crystal & case & theory & remark & result \\
\hline
a free-standing (100) film of 2 cation layers cut from polar orthorhombic (Pca21) HfO2 & polar axis c, in-plane lattice relaxed, with areas as cut, bare & r2SCAN+rVV10 & not checked against measurements; the film left that phase as it relaxed, and what it became depends on the search; the k-mesh can miss a band edge & mean ionization potential (IP) of the top and bottom surfaces 8.76 eV; mean electron affinity of the two faces 3.15 eV; calculated energy band gap (counting any surface states) 5.61 eV \\
substrate-free Hf$_{0.5}$Zr$_{0.5}$O$_2$ film 16 cation layers thick, cut parallel to the (110) plane of the monoclinic P21/c crystal & Hf planes alternating with Zr planes, no capping or adsorbates & one-shot HSE06 on r2SCAN+rVV10 orbitals and geometries & this method missed its lab check; the k-mesh can miss a band edge & ionisation energy I from bulk E$_v$ at the face with higher E$_{vac}$ 6.97 eV; ionisation energy I from bulk E$_v$ at the face with lower E$_{vac}$ 6.81 eV \\
substrate-free ZrO$_2$ film 6 cation layers thick, cut parallel to the (010) plane of the monoclinic P21/c crystal & 4 H$_2$O adsorbed on each surface per 27 Å² cell & one-shot HSE06 on r2SCAN+rVV10 orbitals and geometries & not checked against measurements; some molecules are loosely bound and turn easily; sensitive to the arrangement of H; the k-mesh can miss a band edge & mean ionization potential (IP) of the top and bottom surfaces 7.67 eV; mean electron affinity of the two faces 2.21 eV; calculated energy band gap (counting any surface states) 5.46 eV \\